compound & space group & functional & result \\
\hline
Li2In2Te3Se & C2 & r2SCAN+rVV10 & formation energy -0.8 eV/atom \\
AtHYb & P4/nmm & r2SCAN+rVV10 & mean Bader charge (Yb) 1.44 e; mean Bader charge (H) -0.74 e; mean Bader charge (At) -0.70 e \\
Ce$_2$LiMnS$_5$ & Cmc2$_1$ & r2SCAN meta-GGA & log moment slope with log volume 0.35; hydrostatic bulk modulus 63.3 GPa \\
Ba$_2$O$_7$SrTi$_2$ & I4/mmm & r2SCAN + SOC & valence spin splitting 0.00 meV; valence spin splitting coefficient α 0.00 eV Å; conduction spin splitting 0.00 meV; conduction spin splitting coefficient α 0.00 eV Å \\
In$_2$Rh$_3$Sn & P$\bar{3}$m1 & r2SCAN meta-GGA & colour CIELAB (L*) 74; colour CIELAB (a*) 0.00; colour CIELAB (b*) 4; colour CIELAB (C*) 4 \\
O$_6$PdSrU & P$\bar{3}$1c & r2SCAN meta-GGA & hole mass (in the ab plane) 2.1 m_e; hole mass (along c) 2.1 m_e \\
IrO$_6$Ru$_2$ & P321 & r2SCAN meta-GGA & sizes of spin moments (with spin-orbit coupling, Ir) 0.12 μB; net spin moment (with spin-orbit coupling) 0.69 μB per formula unit \\
CS$_5$Zr$_5$ & C2/m & r2SCAN meta-GGA & calculated band gap 0.0 eV \\
Bi$_5$La$_9$O$_5$ & P4/n & r2SCAN+rVV10 & mean Bader charge (La) 1.71 e; mean Bader charge (Bi) -1.69 e; mean Bader charge (O) -1.40 e \\
Br$_2$In$_2$O$_5$Sr$_3$ & I4/mmm & r2SCAN+rVV10 shifted to the HSE06 gap & onset of direct absorption at 1 per μm 4.27 eV; calculated onset above band gap 1.05 eV; onset of direct absorption at 10 per μm 5.39 eV; direct absorption at 589 nm 0.00 per μm; efficiency of an ideal solar cell 0.5 μm thick by direct absorption 0.0 % \\
HgO$_8$P$_2$Pu & C2/m & r2SCAN meta-GGA & mean electron effective mass 7.60 m_e \\
CrC$_3$N$_3$H$_6$S$_6$ & R$\bar{3}$ & r2SCAN+rVV10 & electron mass (in the ab plane) 1.9 m_e; electron mass (along c) 2.8 m_e \\
InLaO$_8$P$_2$ & P$\bar{3}$ & r2SCAN meta-GGA & gap slope with pressure 31.5 meV/GPa; calculated gap slope with log volume -1.30 eV; calculated least direct gap slope with log volume -1.64 eV; hydrostatic bulk modulus 41.2 GPa \\
CuFe$_2$Ni & Pmmm & r2SCAN meta-GGA & net magnetic moment 1.6 μB/atom \\
Mg12CuIn3 & P4/mmm & r2SCAN meta-GGA & formation energy -0.1 eV/atom \\
NiPt$_3$Y$_4$ & Pmm2 & r2SCAN meta-GGA & width of hyperbolic range 0.00 eV; mean interband ε2 from 800 to 2500 nm 27 \\
CsF$_3$Pd & Pm$\bar{3}$m & r2SCAN meta-GGA & electron density of states mass 4.2 m_e; effective density of conduction states at 300 K 2.2e+20 per cm³; distance to the next conduction band of its spin 0.64 eV; hole mass 1.0 m_e; hole density of states mass 9.7 m_e; effective density of valence states at 300 K 7.6e+20 per cm³ \\
CaRhIr & Imma & r2SCAN meta-GGA & elastic constant (C44) 77.0 GPa; elastic constant (C55) 72.2 GPa; elastic constant (C66) 50.5 GPa \\
Mo6AlSi & Pm-3 & r2SCAN meta-GGA & bulk modulus 250 GPa \\
Ga$_3$Pd$_4$SnSr$_2$ & P$\bar{4}$m2 & r2SCAN meta-GGA & absorption of a small sphere in water (400 to 700 nm) 35 μm²/μm³; absorption of a small sphere in water (700 to 1350 nm) 3.6 μm²/μm³ \\
BaTiSiO5 & C2/c & r2SCAN meta-GGA & hole mass (at 11° from the normal to the bc plane) 0.90 m_e; hole mass (along b) 5.4 m_e; hole mass (at 11° from c) 6.6 m_e \\
Ba$_4$BiP & P4/mmm & r2SCAN+rVV10 & electrons per atom (filled shells, Ba 5p) 6.0; band centre from the Fermi level (filled shells, Ba 5p) -14.67 eV; electrons per atom (filled shells, Bi 6s) 1.8; band centre from the Fermi level (filled shells, Bi 6s) -10.63 eV; electrons per atom (filled shells, Bi 6p) 4.9; band centre from the Fermi level (filled shells, Bi 6p) -2.18 eV \\
Cs$_4$O$_5$Rb$_2$Zn$_2$ & C2/m & r2SCAN meta-GGA & hole mass (along b) 11 m_e; hole mass (at 16° from [101]) 12 m_e; hole mass (at 17° from [10−1]) 32 m_e \\
CaLaIrCu & Amm2 & r2SCAN meta-GGA & interband ε2 (3 eV) 13; interband ε2 (5 eV) 5.6 \\